brownmillerite dicalcium ferrite by vdW-DF3-opt2 => bulk modulus 128 GPa